Simulation summary

PET-OMat-S (machine-learned potential) gives the (001) facet of Pb3SSe2 [Immm] (12.8 Å thick) a γ_surf of 0.3 J m-2.
EAM (force field) predicts that CoPtCu5 [Cm] (remark: without LO-TO splitting) has a highest phonon wavenumber at q = 0 (without LO–TO splitting) of 271 1/cm.
PBE gives the (11-20) surface of Ga2Al2P3As [R3m] (7.9 Å film) an E_vac − E_VBM of 5.5 eV.
PBE gives the (11-20) facet of dibarium nitride (Ba2N) [R-3m] (6.0 Å thick) an E_vac − E_F of 2.1 eV.
LDA gives a (110) surface slab of silica (SiO2) (~12 Å thick) an electron affinity χ of 4.4 eV.
PBEsol predicts that a neutral vacancy on the Mg sublattice (site 2 of 2) in Mg5ZnO6 [P31m] (36-atom simulation cell) has a computed largest energy gap near the Fermi level of 2.770 eV and a computed gap between the highest occupied and lowest unoccupied levels of 0.000 eV.
LDA gives the (100) facet of NiCu5 [C2/m] (6.1 Å thick) (remark: doubtful: it includes the strain energy of another functional's geometry) a γ_surf of 1.9 J m-2.
PBEsol predicts that Zr5Al2C3 [C2/m] has a cell length a of 5.718 Å, a unit-cell parameter b of 3.301 Å and a c of 17.25 Å.
PBE predicts that Li2KAgF4 [I-4] has a static ε_r of 9.
r2SCAN gives ordered YTa0.5Nb0.5O4 [C2] a cell length a of 7.024 Å, a unit-cell parameter b of 10.97 Å and a c of 5.072 Å.
PBE0@PBE predicts that the (110) surface of thortveitite-type In2Ge2O7 [C2/m] (15.7 Å film) has an electron affinity χ of 5.1 eV.
PET-OMat-S (machine-learned potential) predicts that the (100) facet of orthorhombic zinc silicon nitride (7.9 Å thick) has a γ_surf of 1.8 J m-2.
optB88-vdW gives a neutral vacancy on the Au sublattice in SrAu2O4 [I41/a] (28-atom simulation cell) a computed largest energy gap near the Fermi level of 1.101 eV and a computed gap between the highest occupied and lowest unoccupied levels of 0.000 eV.
rev-vdW-DF2 gives a two-dimensional crystal of Ge2Sc2Se5 [P-3m1] (1L) an E_vac − E_VBM of 6.0 eV.
HSE06+D3(BJ) gives w-indium nitride a computed E_g of 0.6 eV. Experimentally, InN (P63mc) has a band gap of 0.7 eV (approximate).
MACE-MPA-0 (machine-learned potential) predicts that N replacing O (site 3 of 4) in orthorhombic lanthanum tantalate (1-in-16 replacement) has an energy of substitution of 4.6 eV.
LDA gives a two-dimensional crystal of VPt3Se8 [P-3m1] (2L) a mean density of states in a window of roughly ±0.2 eV centred on E_F of 0.344 states/eV per atom, a spin polarisation near the Fermi level of 71.25 % and a maximum local spin moment of 1.467 μ_B.
PW91 predicts that the (110) surface of YCu [Pm-3m] (14.5 Å film) has a mean density of states in a window of roughly ±0.2 eV centred on E_F of 0.743 states/eV per atom.
PBE gives Si2CGe [P3m1] a mean density of states in a window of roughly ±0.2 eV centred on E_F of 0.238 states/eV per atom and an average Fermi velocity of 5.359 10⁵ m/s.
HSE06 predicts that a two-dimensional crystal of ordered BiSbTe1.5Se1.5 has a computed E_g of 0.8 eV.
r2SCAN gives As replacing Te (6-fold site) in a sheet of Sb2SeTe2 (dopant: As, 12.5%) (remark: doubtful) an E_vac − E_F of 5.5 eV.
PBE+D3(BJ) gives a two-dimensional crystal of Sn2GeSSe5 [Cm] (2L) a computed E_g of 0.3 eV.
rVV10 gives the (010) facet of CrWB2 [Amm2] (7.6 Å thick) (remark: doubtful) an E_vac − E_F of 5.0 eV.
r2SCAN predicts that ZrNb3Si2C6 [P3m1] has a formation energy per atom of -0.1 eV per atom.